Calculated properties

Within r2SCAN+rVV10, monoclinic C16H14CaN2O4 (No. 15) is found to have a closest C–H contact distance of 1.08 Å, a closest C–O contact distance of 1.25 Å, a closest C–N contact distance of 1.32 Å, a distance between nearest carbon atoms of 1.36 Å and a closest Ca–O contact distance of 2.35 Å.

Within DFT (r2SCAN), KAu4In2 (I4/mcm) is found to have an average Bader volume of K of 21.0 Å³, an average Bader volume of Au of 24.7 Å³ and an average Bader volume of In of 20.5 Å³.